Simulation summary

FeSi4P4 in P1, temperature: 300 by DFT-r2SCAN -> c-axis lattice thermal conductivity at 300 K from the Boltzmann transport equation with r2SCAN 45.58 W m-1 K-1
CuPt₂S₄ in P2/m, temperature: 300 by DFT-r2SCAN -> c-axis lattice thermal conductivity at 300 K from the Boltzmann transport equation with r2SCAN 8.04 W m-1 K-1